{"formula": "NbCo8", "sg": "I4/mmm", "case": "at the lattice parameters of NbRu8", "xc": "PBEsol", "density of states within about 0.2 eV of the Fermi level [states/eV per atom]": 1.361, "spin polarisation near the Fermi level [%]": -67.65, "largest spin moment on one atom [μB]": 1.676}
{"formula": "PbHgTe2", "sg": "Amm2", "xc": "r2SCAN+rVV10", "density of states within about 0.2 eV of the Fermi level [states/eV per atom]": 0.533}
{"formula": "RuRhNiAg", "sg": "Cmm2", "xc": "BLYP", "density of states within about 0.2 eV of the Fermi level [states/eV per atom]": 1.444, "mean Fermi velocity [10⁵ m/s]": 2.616}
{"formula": "Sr2RuS4", "sg": "I4/mmm", "xc": "LDA", "density of states within about 0.2 eV of the Fermi level [states/eV per atom]": 0.704}
{"formula": "LiTiPt2", "sg": "P4/mmm", "xc": "LDA", "density of states within about 0.2 eV of the Fermi level [states/eV per atom]": 0.564, "mean Fermi velocity [10⁵ m/s]": 4.101}
{"formula": "Mn4PdPtNi4", "sg": "P4/m", "xc": "HSE06", "remark": "doubtful: it relaxed to a cell whose proportions differ from the given one's by over 8%", "density of states within about 0.2 eV of the Fermi level [states/eV per atom]": 0.411, "spin polarisation near the Fermi level [%]": -33.09, "largest spin moment on one atom [μB]": 4.147}
{"formula": "K2BaIrO5", "sg": "Immm", "xc": "SCAN", "density of states within about 0.2 eV of the Fermi level [states/eV per atom]": 0.665}
{"formula": "AuCu4In", "sg": "Cmmm", "case": "at the lattice parameters of AuAg4In", "xc": "r²SCAN", "density of states within about 0.2 eV of the Fermi level [states/eV per atom]": 0.310}
{"formula": "Ta9Ir", "sg": "C2/m", "case": "+2% uniaxial strain along [010]", "xc": "N12", "density of states within about 0.2 eV of the Fermi level [states/eV per atom]": 0.914}
{"formula": "LaCoPdSb2", "sg": "P4/nmm", "xc": "LDA+SOC", "density of states within about 0.2 eV of the Fermi level [states/eV per atom]": 0.496}
{"formula": "ordered Zr0.5Ti0.5PdSi2", "sg": "Pm", "case": "+0.75% isotropic strain within the (001) plane", "xc": "LDA", "density of states within about 0.2 eV of the Fermi level [states/eV per atom]": 0.421}
{"formula": "Mn3O", "sg": "P6322", "xc": "rMS-RPBEl", "remark": "not the ground state", "density of states within about 0.2 eV of the Fermi level [states/eV per atom]": 0.753, "spin polarisation near the Fermi level [%]": -35.82, "largest spin moment on one atom [μB]": 3.819}
{"formula": "VN2S6", "sg": "R3", "xc": "SOGGA11", "density of states within about 0.2 eV of the Fermi level [states/eV per atom]": 0.399}
{"formula": "Fe2Co2Al3Si", "sg": "P4/mmm", "xc": "MS-PBEl", "density of states within about 0.2 eV of the Fermi level [states/eV per atom]": 0.573, "spin polarisation near the Fermi level [%]": -23.91, "largest spin moment on one atom [μB]": 0.455}
{"formula": "1T-NbS2", "case": "uniaxial [1-100] strain of +2.4%", "xc": "rev-vdW-DF2", "density of states within about 0.2 eV of the Fermi level [states/eV per atom]": 0.610, "mean Fermi velocity [10⁵ m/s]": 4.424, "energy relative to the unstrained cell [meV/atom]": 4.607, "uniaxial stress, positive in tension [GPa]": 3.336}
{"formula": "Nb3Al", "sg": "P4/mmm", "xc": "MS2", "density of states within about 0.2 eV of the Fermi level [states/eV per atom]": 0.683}